DFT results

Ca4AuAg2 in R-3m, neutral silver vacancy defect, 28-atom cell, from the pure elements by r2SCAN -> E_form 0.72 eV
In2GaAl5As8 in Pm, Zn substituting for Al (site 5 of 5), 1 in 10 by PBEsol -> computed largest Eg near the Fermi energy 0.743 eV, computed ε(lowest unoccupied) − ε(highest occupied) 0.000 eV
Pt5Cu in P4/mmm, neutral carbon interstitial, 24-atom cell by r2SCAN -> largest displacement magnitude among host-lattice atoms 0.427 Å
BaCaSb(100) surface in P4/nmm, 4.9 Å film by r2SCAN -> surface energy 0.38 J/m^2